r2SCAN+rVV10 run on KNaZnSiSe4 (space group P4/nbm) finished: ⟨γ⟩_Wulff = 0.38 J/m², Wulff area ratio A_{hkl}/A_total for the dominant form = 33 %, flatness of the equilibrium crystal habit = 1, degree of elongation of the equilibrium particle shape = 2.14, sphericity of the Wulff shape = 0.89, formation energy at a particle size of 5 nm = -0.903 eV/atom